DFT results

| Compound | Space group | Case | Functional | Remark | Formation energy shift per percent of tensile biaxial (001) strain, q = -1, at E<sub>F</sub> = E<sub>V</sub> [meV/%] | Rate of change of the formation energy with uniaxial-stress tensile strain along [100], q = -1, Fermi energy at the valence band edge, lowest value over orientations [meV/%] | Upper limit over orientations of the formation energy vs. tensile strain slope, uniaxial stress along [100], charge -1, Fermi energy at the valence band edge [meV/%] |
|---|---|---|---|---|---|---|---|
| α-Al<sub>2</sub>O<sub>3</sub> | R-3c | complex formed by lanthanum at the aluminum position and lanthanum at the aluminum position, most favourable atomic arrangement for each defect charge | DFT-HSE06 | the supercell may bias an open shell's anisotropy; not checked against measurements | -1307 | -503 | -423 |